Task: estimate the DFT (r2SCAN) result for a $\mathrm{P_{Ga}}$ center in gallium arsenide (GaAs) (net spin 1 μB at charge +1 and 0 μB at charge 0, in a metastable form at charge 0) (remark: the same atoms are lower as another defect; such energies were too low in their lab check).
Answer: vertical emission energy if radiative (electron capture at charge +1) 0.10 eV, vertical photoionization energy (electron release from charge 0) 0.35 eV, vertical emission energy if radiative (hole capture at charge 0) 0.61 eV and vertical photoionization energy (hole release from charge +1) 0.85 eV

Q: What does HISS give for a $\mathrm{W_{Si}}$ center in 4H-silicon carbide (on the quasi-cubic site of Si, net spin 1 μB at charge +1 and 2 μB at charge 0) (remark: such values missed their lab check)?
A: The vertical emission energy if radiative (electron capture at charge +1) is 1.44 eV, the vertical photoionization energy (electron release from charge 0) is 2.17 eV, the vertical emission energy if radiative (hole capture at charge 0) is 1.51 eV and the vertical photoionization energy (hole release from charge +1) is 2.24 eV.